SiClN(CH₃)₂ adsorbed on the ScSi (010) face terminated by scandium and silicon (c axis shortest, b axis longest) was studied in rev-vdW-DF2 (remark: some starts fell apart, so it may be short-lived), where its d(Si–Cl) in the adsorbate equals 2.25 Å.